Calculations on a 2D sheet of CrCuTe₂ in P4̄m2, #115 (3 layers) with rev-vdW-DF2 yield an avg. NN distance rNN of 2.633 angstrom, a geometric thickness (center to center of the outermost atoms) of 15.56 angstrom and a mean interlayer d-spacing of 6.069 angstrom.

Calculations on the (100) facet of Al₃GaN₄ in Pmn2₁, #31 (6.3 Å film) with PBE0@PBE yield a CBM depth below vacuum of 2.61 eV.

With GGA-PBEsol, we obtain for CoO₂Pt in R3̄m, #166 (remark: doubtful) an electronic DOS in a window of about ±0.2 eV centered on the Fermi energy of 0.193 states/eV per atom and a ⟨vF⟩ of 5.873 10⁵ m/s.

Calculations on the (0001) surface of FeRu3 in P63/mmc (6.2 Å film) with LDA (remark: doubtful: it includes the strain energy of another functional's geometry) yield an E_surf of 3.13 J/m².

With r²SCAN, we obtain for a neutral Co self-interstitial in skutterudite cobalt triarsenide in Im3̄, #204 (32-atom cell, Co-rich) (remark: doubtful: it includes the strain energy of another functional's geometry) an E_form of 1.41 eV.

Calculations on a neutral N vacancy in N₂NbTi in P6̄m2, #187 (36-atom cell, from the pure elements) with GGA-PBE yield an E_form of 2.62 eV.

With PBE+D3(BJ), we obtain for the (100) surface of MgCd4Se5 in I-4m2 (6.4 Å film) a CBM depth below vacuum of 3.71 eV.

With PET-OMat-S (machine-learned potential), we obtain for Cl substituting for Se in WMoSeSTe2 in P3m1 (1 in 4) (remark: doubtful: it includes the strain energy of another functional's geometry) a substitution energy of 0.47 eV.

Calculations on a neutral Sn vacancy (next to 3 S and 3 Se) in GeS₄Se₄Sn₃ in P3̄m1, #164 (36-atom cell, from the pure elements) with rev-vdW-DF2 yield an E_form of 1.96 eV.

With BLYP, we obtain for Ge on the Al site in a sheet of aluminum trichloride (25% Ge) an E_vac − E_VBM of 6.58 eV.

With PBE0@PBE, we obtain for InAlPAs in Pm a computed VBM–CBM gap of 2.39 eV.

With GGA-PBE, we obtain for the (010) facet of N₂NbTa in Pmc2₁, #26 (5.7 Å film) an avg. NN distance rNN of 2.005 angstrom, a slab thickness between the outermost nuclei of 4.262 angstrom and a separation of the closest pair of atoms of 1.980 angstrom.

Calculations on Al₂Ga₃InN₆ in C2/m, #12 with GGA-PBE yield a B0 of 208 GPa.

With GGA-PBE, we obtain for MnFe2Co in Imm2 an atomic volume of 11.4 A^3/atom.

With LDA, we obtain for a 2D sheet of SSeZr in P3m1, #156 (3 layers) (remark: doubtful) a CBM depth below vacuum of 5.50 eV.

Calculations on the (112̄0) facet of SeTe₂Zn₃ in P3m1, #156 (4.3 Å film) with GGA-PBE yield an E_vac − E_VBM of 5.54 eV.

With r²SCAN, we obtain for the (100) surface of Cs5Sr2Sb3 in I4/mmm (11.7 Å film) a CBM depth below vacuum of 1.61 eV.

Calculations on a (100) film of Ga2O3 (about 12 Å thick) with SCAN yield a CBM depth below vacuum of 4.88 eV.

With HSE06@PBE, we obtain for AlAs₂Ga in P4̄m2, #115 a computed VBM–CBM gap of 1.57 eV.

Calculations on the (110) surface of NaAgO in I4/mmm (13.2 Å film) with GGA-PBEsol yield an E_surf of 0.33 J/m².

With GGA-PBEsol, we obtain for C₈NbSi₄Ta₃ in I4̄m2, #119 an a-axis length of 6.406 angstrom and a cell length c of 9.548 angstrom.

With HSE06@PBE, we obtain for O₄SiSn in P2₁, #4 a computed maximum bandgap in the neighbourhood of the Fermi energy of 4.278 eV and a computed HOMO-LUMO gap of 4.278 eV.

With GGA-PBEsol, we obtain for the (11-20) surface of InGaBi2 in P3m1 (4.6 Å film) an E_vac − E_VBM of 4.63 eV.

With PBE+D3(BJ), we obtain for zirconium(IV) sulfide in P6₃mc, #186 a computed minimum vertical band gap of 1.443 eV.

With GGA-PBEsol, we obtain for O₈PbSiZr₂ in I4̄m2, #119 an a-axis length of 6.769 angstrom, a cell length c of 6.494 angstrom, a mass per unit volume of 6.091 g/cm³, an avg. NN distance rNN of 1.880 angstrom and an average distance d_avg from Zr to the 4 nearest atoms of 2.125 angstrom.

Calculations on a neutral Co vacancy (next to 12 Co) in IrCo3 in P-6m2 (36-atom cell, Co-rich) with r²SCAN (remark: doubtful: it includes the strain energy of another functional's geometry) yield an E_form of 1.83 eV.

With r²SCAN, we obtain for Cu on the Au site in AuPt in P6̄m2, #187 (1 in 18) a substitution energy of -0.46 eV.

Calculations on a 2D sheet of delta-gallium(II) selenide (4 layers) with r2SCAN+D3(BJ) (remark: doubtful) yield an average electron effective mass of 0.15 m0.

With r2SCAN+rVV10, we obtain for BiPd₂Sb in P6̄m2, #187 (remark: doubtful: it includes the strain energy of another functional's geometry) a formation energy from the elements of -0.35 eV per atom.

With GGA-PBEsol, we obtain for Co₂GeNi₂Si₃ in Amm2, #38 a magnetic moment of 0.07 μB/atom.

Calculations on a neutral N vacancy in HfN₂Ta in P6̄m2, #187 (36-atom cell, from the pure elements) with PET-OMAD-S (machine-learned potential) yield an E_form of 2.74 eV.

Calculations on the (101) facet of ditantalum silicide in I4/mcm, #140 (7.9 Å film) with r²SCAN (remark: doubtful: it includes the strain energy of another functional's geometry) yield an E_surf of 2.73 J/m².